Simulation summary

At the r2SCAN+D3(BJ) level, Cl substituting for I in ZrIBr2 (space group Ama2) (1 in 8) (remark: doubtful: the cells may differ in a second way, such as a distortion that only some of them made, so their differences needn't come from the stated change) shows a lattice constant a of 6.344 Å and a change in volume per atom of -0.317 %. According to PBEsol, AgFeI4 (space group I-4) (remark: not the ground state) has a lattice constant a of 6.163 Å and a lattice constant c of 11.60 Å. According to r2SCAN, Ta4Ru (space group C2/m) has a lattice constant a of 7.917 Å, a lattice constant b of 4.571 Å, a lattice constant c of 5.375 Å, a density of 16.17 g/cm³, a mean distance to the nearest neighbour of 2.762 Å and a mean distance from Ta to its 8 nearest neighbours of 2.809 Å. At the HSE06 level, the point defect Sb_Te (site 5 of 6) in Mg3CdZn2Te6 (space group P1) (1 of 24 replaced) shows a lattice constant a of 4.455 Å, a lattice constant b of 9.055 Å, a lattice constant c of 10.15 Å, a mean distance from the doped site to its 4 nearest neighbours of 2.796 Å and a change in volume per atom of -0.009 %. At the r2SCAN level, Y substituting for Ca in Ca2RuIr3Si4 (space group P-4m2) (1 in 8) shows a lattice constant a of 4.154 Å, a lattice constant c of 9.699 Å, a mean distance from the doped site to its 18 nearest neighbours of 3.226 Å and a change in volume per atom of -0.159 %. According to r2SCAN, Fe3PdNi4 (space group Pmma) has a lattice constant a of 8.278 Å, a lattice constant b of 5.120 Å and a lattice constant c of 4.391 Å. At the PBEsol level, Ba3ScZr2O9 (space group P-3m1) shows a lattice constant a of 5.900 Å and a lattice constant c of 7.233 Å. According to r2SCAN+D3(BJ), BiSb3SeTe5 (space group Cm) has a lattice constant a of 20.70 Å, a lattice constant b of 4.270 Å, a lattice constant c of 7.389 Å, a density of 6.620 g/cm³, a mean distance to the nearest neighbour of 2.949 Å and a β of the conventional cell of 97.28 °. At the r2SCAN level, the point defect Si_P (site 2 of 4) in InGa3P3As (space group Cm) (1 of 12 replaced) shows a lattice constant a of 7.939 Å, a lattice constant b of 15.93 Å, a lattice constant c of 5.631 Å, a mean distance from the doped site to its 4 nearest neighbours of 2.422 Å and a change in volume per atom of 0.501 %. According to HSE06, Ti substituting for In (next to 4 P) in In4AlP3Sb2 (space group I-4m2) (1 in 12) has a lattice constant a of 4.302 Å, a lattice constant c of 30.14 Å, a mean distance from the doped site to its 4 nearest neighbours of 2.493 Å and a change in volume per atom of -0.742 %. At the r2SCAN level, the point defect Sn_Li (site 1 of 3) in Li7TaO6 (space group R3) (1 of 14 replaced) shows a lattice constant a of 5.878 Å, a lattice constant c of 14.44 Å, a mean distance from the doped site to its 3 nearest neighbours of 2.198 Å and a change in volume per atom of 12.75 %. According to PBEsol, Pt3NiAl5 (space group P3m1) has a lattice constant a of 4.141 Å and a lattice constant c of 10.07 Å. At the r2SCAN level, the point defect Li_Ni in cubic RbNiF3 (1 of 6 replaced) shows a lattice constant a of 4.059 Å and a change in volume per atom of -0.107 %. According to r2SCAN, In3Ga3N4As2 (space group P3m1) has a lattice constant a of 3.585 Å and a lattice constant c of 18.30 Å. According to r2SCAN, the point defect Se_Br (next to 3 Sc and 1 Y) in Y2Sc2BBr5 (space group C2/m) (1 of 15 replaced) has a lattice constant a of 17.09 Å, a lattice constant b of 3.824 Å, a lattice constant c of 8.117 Å, a mean distance from the doped site to its 4 nearest neighbours of 2.783 Å and a change in volume per atom of -0.922 %. At the r2SCAN level, NaLiNiO2 (space group P3m1) shows a lattice constant a of 3.267 Å, a lattice constant c of 5.636 Å, a density of 3.846 g/cm³, a mean distance to the nearest neighbour of 2.026 Å and a mean distance from Ni to its 4 nearest neighbours of 1.964 Å. According to r2SCAN, Zn substituting for In in Zr6PdIn (space group Pm-3) (1 in 4) has a lattice constant a of 5.533 Å, a mean distance from the doped site to its 12 nearest neighbours of 3.067 Å and a change in volume per atom of -0.968 %. According to HSE06, the point defect Cu_Mn in MnSnF6 (space group P-1) (1 of 4 replaced) has a lattice constant a of 5.522 Å, a lattice constant b of 5.557 Å, a lattice constant c of 5.699 Å, a mean distance from the doped site to its 6 nearest neighbours of 2.040 Å and a change in volume per atom of -3.232 %. According to r2SCAN, Ti4V2C3N3 (space group P4mm) has a lattice constant a of 2.972 Å and a lattice constant c of 12.79 Å. According to r2SCAN, Ca3Ag3As2Sb (space group P-62m) has a lattice constant a of 7.314 Å, a lattice constant c of 4.361 Å, a density of 5.881 g/cm³, a mean distance to the nearest neighbour of 2.878 Å and a shortest distance between two atoms of 2.758 Å. At the r2SCAN level, In5GaP5Sb (space group Pmm2) shows a lattice constant a of 4.194 Å, a lattice constant b of 4.197 Å and a lattice constant c of 17.85 Å. According to r2SCAN, InGaAl2P4 (space group Pmm2) has a lattice constant a of 3.937 Å, a lattice constant b of 7.900 Å and a lattice constant c of 5.567 Å. At the PBEsol level, Co2Ni3Al2 (space group C2/m) shows a lattice constant a of 7.619 Å, a lattice constant b of 3.632 Å and a lattice constant c of 5.742 Å. At the r2SCAN level, Ga2AlP2As (space group P3m1) shows a lattice constant a of 3.908 Å and a lattice constant c of 19.15 Å.